* LiBSe₂ (P-4m2): r2SCAN+rVV10 average volume per atom 17.5 Å3/atom
* KCuU₂V₂O₁₂ (Pc): r2SCAN meta-GGA average volume per atom 16.0 Å3/atom
* Sr₂CaO₃ (C2/m): r2SCAN+rVV10 average volume per atom 15.8 Å3/atom
* W8MoCd (C2/m): r2SCAN meta-GGA average volume per atom 16.3 Å3/atom